[r2SCAN+SOC] C8H5N4NaO4 [P-1] (remark: The holes are so heavy that they may hop rather than move in bands, which the calculation assumes): intrinsic S at T = 900 K (DOS scattering model) = -566 uV/K
[r2SCAN] Ba2LaInO5 [Cmc2_1]: electron Fröhlich coupling constant = 2.07, polaron binding energy for electrons = 112 meV, m*_pol (electron) = 0.65 mₑ, valence-band Fröhlich constant = 8.36, mean energy of the longitudinal polar phonons = 53 meV
[r2SCAN+SOC] SnP3 (tin triphosphide) [R-3m] (remark: The undoped crystal's own electrons and holes change the coefficient by 10 μV/K or more up to 10²¹ per cm³ at 300 K, up to 10²¹ at 600 K and up to 10²¹ at 900 K, and the second set's often at heavier doping and lower temperature too. Those values hang on the overlap, and on giving electrons and holes the same relaxation time. r2SCAN can close a real gap. HSE06 gives these bands no gap): intrinsic thermopower at 300 K = 3 uV/K, intrinsic thermopower at 600 K = 6 uV/K, intrinsic thermopower at 900 K = 9 uV/K
[HSE06+SOC] NaP15 [P-1], hole carriers: Seebeck coefficient S at T = 600 K and doping concentration 1e+18 cm⁻³ = 719 uV/K, Seebeck coefficient S at T = 600 K and doping concentration 1e+19 cm⁻³ = 521 uV/K, Seebeck coefficient S at T = 600 K and doping concentration 1e+20 cm⁻³ = 323 uV/K, Seebeck coefficient S at T = 600 K and doping concentration 1e+21 cm⁻³ = 129 uV/K